Simulation summary

Crystal & Case & Theory & Remark & C$_{Q}$(⁷³Ge) [MHz] & Atomic spin population (Voronoi partitioning) [electrons] \\
\hline
hexagonal GeO$_{2}$ & F$_{\mathrm{O}}$-F$_{\mathrm{O}}$ pair, charge -1, spin 1/2, about C1 symmetry, nucleus: Ge with 3 O at 1.81 to 1.82 Å and 1 Ge at 2.67 Å, 2.67 Å from the atom with the most spin & r²SCAN on HSE06 geometries & this charge is never the stable one & 44.8 & 0.283 \\